Computed values

| Crystal | Symmetry | Case | Functional | Remark | Result |
|---|---|---|---|---|---|
| NbCoCuIn | F-43m | - | HSE06 | - | computed smallest direct gap 1.058 eV |
| Sc3NiZn2 | #65 | (010) surface, 20.6 Å thin film | HSE06 | - | density of states within about 0.2 eV of the Fermi level 0.535 states/eV per atom |
| Tl2BiAsTe4 | #10 | neutral O interstitial defect (O(i)), 32-atom cell, μi = μi(pure element) | HSE06 | doubtful: it includes the strain energy of another functional's geometry | formation energy 0.58 eV |
| AgCuAl | #11 | - | MACE-MPA-0 (machine-learned potential) | without LO-TO splitting | highest zone-center phonon 275 cm⁻¹ |
| Ti6CO2 | P-31m | neutral O vacancy, 27-atom cell | GGA-PBEsol | - | density of states within about 0.4 eV of the Fermi level 0.824 states/eV per atom |
| Hf3Ru2Ga | P4/mmm | - | PET-OMAD-S (machine-learned potential) | - | volume 17.0 Å³ per atom |
| HgIrCl6 | C2 | - | vdW-DF-cx | doubtful | volume 24.7 Å³ per atom |
| Sc2ZrN3 | #164 | (10-10) surface, 5.5 Å thin film | r²SCAN+SOC | doubtful: it includes the strain energy of another functional's geometry | surface energy 2.84 J/m² |
| Li4SrAs2 | R-3m | - | LDA | - | volume 18.1 Å³ per atom |
| CdHg3Zn2S6 | #8 | neutral Hg monovacancy (V(Hg)) (site 1 of 3), 36-atom cell, μi = μi(pure element) | SevenNet-0+D3(BJ) (machine-learned potential) | - | formation energy 1.86 eV |
| Ba2Cu4GeSb3 | C222 | Bi substituting for Sb (4-fold site), 1 in 9 | MS-B86bl | doubtful: it includes the strain energy of another functional's geometry | substitution energy 0.41 eV |
| TaCu3Zn2 | #123 | Ti at the Ta position (Ti(Ta)), on 1 of 4 sublattice sites | GGA-PBEsol | - | density of states within about 0.4 eV of the Fermi level 0.449 states/eV per atom |